formula & case & method & remark & result \\
\hline
AlAs (F-43m) with C replacing 3.12% of the Al atoms (6.8×10²⁰ cm⁻³) & regularly spaced neutral dopants, constrained to the pristine r2SCAN cell, no SO coupling & DFT (r2SCAN) & not checked against measurements & magnetic moment per dopant 0.68 μB; magnetic moment on C 0.10 μB; magnetic moment on C's neighbors 0.13 μB \\
magnesium-doped 4H-SiC (P6_3mc) containing 3.0×10²¹ cm⁻³ of substitutional Mg_Si (6.25% of that sublattice) & ordered neutral k-site dopants, 4 C neighbors, undoped-host lattice (r2SCAN), site sym. 3m, w/o SOC & HSE06 on r2SCAN geometries & not checked against measurements; another form is close in energy, and other methods may prefer it & magnetic moment per dopant 2 μB; magnetic moment on Mg 0.09 μB; magnetic moment on Mg's neighbors 0.98 μB \\
InAlP2 in space group P-4m2 doped to 3.4×10²⁰ cm⁻³ with Ge on the P sublattice (1.56% of sites) & non-SOC calculation, ordered alloy host at its undoped r2SCAN lattice constants, periodic neutral impurity array & TASK on r2SCAN geometries & not checked against measurements & magnetic moment per dopant 1 μB; magnetic moment on Ge 0.22 μB; magnetic moment on Ge's neighbors 0.10 μB \\
In2O3 (cubic, Ia-3) with 6.25% Pb occupancy of the In sublattice (1.9×10²¹ cm⁻³) & neutral dopant in a periodic supercell, site coordinated by 6 O, undoped r2SCAN lattice parameters, site symmetry 2, without SOC & DFT (r2SCAN) & not checked against measurements; another form is close in energy, and other methods may prefer it; its carriers are neither clearly free nor bound & magnetic moment per dopant 0.20 μB; magnetic moment on Pb 0.06 μB; magnetic moment on Pb's neighbors 0.11 μB \\
In2O3 (Ia-3) with Re on 3.12% of the In sites (9.5×10²⁰ cm⁻³) & periodic array of neutral dopants, site beside 6 O, at the undoped r2SCAN lattice, site symmetry -3, no spin-orbit coupling & HSE06 on r2SCAN geometries & not checked against measurements; unreliable, as the coarse k-mesh may polarize the carriers falsely & magnetic moment per dopant 3.27 μB; magnetic moment on Re 2.42 μB; magnetic moment on Re's neighbors 0.13 μB \\
Mo-site-doped 2H-MoSe2 (P63/mmc) with an atomic ratio Sn/(Mo + Sn) of 4.17% (6.7×10²⁰ cm⁻³) & layered crystal in bulk form, neutral dopant superlattice, r2SCAN+rVV10 cell parameters of the undoped host, SOC excluded & TASK on r2SCAN+rVV10 geometries & not checked against measurements & magnetic moment per dopant 2 μB; magnetic moment on Sn 0.01 μB; magnetic moment on Sn's neighbors -0.03 μB \\
InGaZnO4 (R3m) with Mn on 11.1% of the Zn sites (1.4×10²¹ cm⁻³) & crystal with Ga and Zn in separate layers, periodic array of neutral dopants, at the undoped r2SCAN lattice, site symmetry m & DFT (r2SCAN) & not checked against measurements & magnetic moment per dopant 4.98 μB \\